First-principles data

the second transition state in the aqueous cleavage of the Ge-N bond of GeF3-NH2 (a cluster model of the oxidised surface of a nitride of Ge) by F⁻, 3 further explicit waters, etchant at 1 mol/L, associative path; at this point: 2 H transfers | ωB97M-V/SMD//B3LYP-D4 | bond order (Wiberg) of the Ge–N linkage to the departing fragment: 0.88 | IAO charge on the central Ge atom: 1.81 e | IAO charge on the leaving N: -0.99 e